Computed values

In the lab, CaZrO3 (Pnma) shows a refractive index of 2.05 (orthorhombic perovskite, at 589 nm, least principal value). Within r2SCAN shifted to the HSE06 gap, CaZrO3 (Pnma) is found to have a zero-frequency electronic refractive index of 2.02, an electronic part of the relative permittivity (εel) of 4.10, a real refractive index (589 nm) of 2.06, a long-wavelength refractive-index anisotropy of 0.054, a Δn(589 nm) of 0.056 and an Abbe coefficient of 41. Within r2SCAN+rVV10 shifted to the HSE06 gap, Pb2ThF8 (C2/m, no. 12) is found to have a zero-frequency electronic refractive index of 1.76, an electronic part of the relative permittivity (εel) of 3.10, a real refractive index (589 nm) of 1.78, a long-wavelength refractive-index anisotropy of 0.022, a Δn(589 nm) of 0.023 and an Abbe coefficient of 50. Within r2SCAN+rVV10 shifted to the HSE06 gap, K2NaZn2H5C4O14 (P2_1/c, no. 14) is found to have a zero-frequency electronic refractive index of 1.59, an electronic part of the relative permittivity (εel) of 2.53, a real refractive index (589 nm) of 1.60, a long-wavelength refractive-index anisotropy of 0.122, a Δn(589 nm) of 0.128 and an Abbe coefficient of 70. Within r2SCAN shifted to the HSE06 gap, EuYGe2O7 (C2, no. 5) is found to have a zero-frequency electronic refractive index of 1.73, an electronic part of the relative permittivity (εel) of 3.01, a real refractive index (589 nm) of 1.76, a long-wavelength refractive-index anisotropy of 0.043, a Δn(589 nm) of 0.046 and an Abbe coefficient of 37. LiVO2Cl2 (P2_1, no. 4) was studied in r2SCAN shifted to the HSE06 gap, where its zero-frequency electronic refractive index equals 2.15, its electronic part of the relative permittivity (εel) equals 4.64, its real refractive index (589 nm) equals 2.38, its long-wavelength refractive-index anisotropy equals 0.341, its Δn(589 nm) equals 0.642 and its direct absorption edge (α = 1 μm⁻¹) equals 2.66 eV. Within r2SCAN+rVV10 shifted to the HSE06 gap, RhH2F6 (C2/c, no. 15) is found to have a zero-frequency electronic refractive index of 1.68, an electronic part of the relative permittivity (εel) of 2.84, a real refractive index (589 nm) of 1.76, a long-wavelength refractive-index anisotropy of 0.176, a Δn(589 nm) of 0.233 and a direct absorption edge (α = 1 μm⁻¹) of 2.50 eV. W3MoSe4S4 (P3m1) was studied in r2SCAN+rVV10 shifted to the HSE06 gap, where its zero-frequency electronic refractive index equals 3.47, its electronic part of the relative permittivity (εel) equals 12.0, its real refractive index (589 nm) equals 4.23, its long-wavelength refractive-index anisotropy equals 0.731, its Δn(589 nm) equals 1.406 and its direct absorption edge (α = 1 μm⁻¹) equals 1.83 eV. CdSnSCl2 (Cmcm, no. 63) was studied in r2SCAN+rVV10 shifted to the HSE06 gap, where its zero-frequency electronic refractive index equals 2.30, its electronic part of the relative permittivity (εel) equals 5.27, its real refractive index (589 nm) equals 2.41, its long-wavelength refractive-index anisotropy equals 0.082, its Δn(589 nm) equals 0.095 and its Abbe coefficient equals 15. Within r2SCAN+rVV10 shifted to the HSE06 gap, Sr4Bi6Se13 (P2_1/m, no. 11) is found to have a zero-frequency electronic refractive index of 3.48, an electronic part of the relative permittivity (εel) of 12.1, a real refractive index (589 nm) of 4.56, a long-wavelength refractive-index anisotropy of 0.484, a Δn(589 nm) of 1.353 and a direct absorption edge (α = 1 μm⁻¹) of 0.92 eV. Within r2SCAN+U+rVV10 shifted to the HSE06 gap, KNpVBr6 (P-31c, no. 163) is found to have a zero-frequency electronic refractive index of 1.76, an electronic part of the relative permittivity (εel) of 3.11, a real refractive index (589 nm) of 1.79, a long-wavelength refractive-index anisotropy of 0.049, a Δn(589 nm) of 0.057 and an Abbe coefficient of 35. Within r2SCAN shifted to the HSE06 gap, Ag5VS4F2 (Amm2, no. 38) is found to have a zero-frequency electronic refractive index of 2.96, an electronic part of the relative permittivity (εel) of 8.77, a real refractive index (589 nm) of 2.81, a long-wavelength refractive-index anisotropy of 0.329, a Δn(589 nm) of 0.290 and a direct absorption edge (α = 1 μm⁻¹) of 1.36 eV. Within r2SCAN+rVV10 shifted to the HSE06 gap, anti-K2NiF4-type Ba4Bi2O is found to have a zero-frequency electronic refractive index of 2.98, an electronic part of the relative permittivity (εel) of 8.91, a real refractive index (589 nm) of 3.83, a long-wavelength refractive-index anisotropy of 0.123, a Δn(589 nm) of 0.744 and a direct absorption edge (α = 1 μm⁻¹) of 1.08 eV. Na3CoH6 (Pnma) was studied in r2SCAN shifted to the HSE06 gap, where its zero-frequency electronic refractive index equals 1.71, its electronic part of the relative permittivity (εel) equals 2.91, its real refractive index (589 nm) equals 1.74, its long-wavelength refractive-index anisotropy equals 0.015, its Δn(589 nm) equals 0.018 and its Abbe coefficient equals 31. C14H20BClFeOSn (P-1) was studied in r2SCAN+rVV10 shifted to the HSE06 gap, where its zero-frequency electronic refractive index equals 1.73, its electronic part of the relative permittivity (εel) equals 3.00, its real refractive index (589 nm) equals 1.76, its long-wavelength refractive-index anisotropy equals 0.083, its Δn(589 nm) equals 0.102 and its Abbe coefficient equals 37. In the lab, RbNbB2O6 (phase not stated) shows a refractive index of 1.757 (at 589 nm, least principal value). RbNbB2O6 (Pmn2_1, no. 31) was studied in r2SCAN shifted to the HSE06 gap, where its zero-frequency electronic refractive index equals 1.76, its electronic part of the relative permittivity (εel) equals 3.10, its real refractive index (589 nm) equals 1.79, its long-wavelength refractive-index anisotropy equals 0.027, its Δn(589 nm) equals 0.031 and its Abbe coefficient equals 33. Within r2SCAN shifted to the HSE06 gap, CaAg2ZrF8 (Pmmm) is found to have a zero-frequency electronic refractive index of 1.60, an electronic part of the relative permittivity (εel) of 2.57, a real refractive index (589 nm) of 1.62, a long-wavelength refractive-index anisotropy of 0.013, a Δn(589 nm) of 0.015 and an Abbe coefficient of 58. Within r2SCAN shifted to the HSE06 gap, RaYbF5 (C2/c, no. 15) is found to have a zero-frequency electronic refractive index of 1.49, an electronic part of the relative permittivity (εel) of 2.22, a real refractive index (589 nm) of 1.49, a long-wavelength refractive-index anisotropy of 0.011, a Δn(589 nm) of 0.011 and an Abbe coefficient of 150. Within r2SCAN+rVV10 shifted to the HSE06 gap, NaScTe4 (P4/nbm, no. 125) is found to have a zero-frequency electronic refractive index of 3.49, an electronic part of the relative permittivity (εel) of 12.2, a real refractive index (589 nm) of 4.61, a long-wavelength refractive-index anisotropy of 1.195, a Δn(589 nm) of 2.454 and a direct absorption edge (α = 1 μm⁻¹) of 1.60 eV. Within r2SCAN shifted to the HSE06 gap, Al2Np2O5 (P4/mmm) is found to have a zero-frequency electronic refractive index of 2.60, an electronic part of the relative permittivity (εel) of 6.78, a real refractive index (589 nm) of 3.14, a long-wavelength refractive-index anisotropy of 0.285, a Δn(589 nm) of 0.648 and a direct absorption edge (α = 1 μm⁻¹) of 1.98 eV. Within r2SCAN+rVV10 shifted to the HSE06 gap, Ca3BiP (C2/c, no. 15) is found to have a zero-frequency electronic refractive index of 3.02, an electronic part of the relative permittivity (εel) of 9.10, a real refractive index (589 nm) of 3.84, a long-wavelength refractive-index anisotropy of 0.066, a Δn(589 nm) of 0.060 and a direct absorption edge (α = 1 μm⁻¹) of 1.50 eV. β-KBiSe2 was studied in r2SCAN+rVV10 shifted to the HSE06 gap, where its zero-frequency electronic refractive index equals 2.96, its electronic part of the relative permittivity (εel) equals 8.78, its real refractive index (589 nm) equals 3.52, its long-wavelength refractive-index anisotropy equals 0.314, its Δn(589 nm) equals 0.555 and its direct absorption edge (α = 1 μm⁻¹) equals 2.28 eV. Within r2SCAN shifted to the HSE06 gap, TlCu3S2 (C2/m, no. 12) is found to have a zero-frequency electronic refractive index of 3.18, an electronic part of the relative permittivity (εel) of 10.1, a real refractive index (589 nm) of 3.79, a long-wavelength refractive-index anisotropy of 0.136, a Δn(589 nm) of 0.193 and a direct absorption edge (α = 1 μm⁻¹) of 1.42 eV. Within r2SCAN+U shifted to the HSE06 gap, MnFeF4 (Pnc2, no. 30) is found to have a zero-frequency electronic refractive index of 1.53, an electronic part of the relative permittivity (εel) of 2.34, a real refractive index (589 nm) of 1.54, a long-wavelength refractive-index anisotropy of 0.014, a Δn(589 nm) of 0.014 and an Abbe coefficient of 58. SrYAuTe2S (Cmcm) was studied in r2SCAN+rVV10 shifted to the HSE06 gap, where its zero-frequency electronic refractive index equals 2.91, its electronic part of the relative permittivity (εel) equals 8.48, its real refractive index (589 nm) equals 3.42, its long-wavelength refractive-index anisotropy equals 0.128, its Δn(589 nm) equals 0.310 and its direct absorption edge (α = 1 μm⁻¹) equals 1.93 eV.